HSE06 gives VSiSb (space group P4/nmm) (on the lattice of NbSiSb) a DOS within ~0.2 eV of E_F of 0.154 states/eV per atom.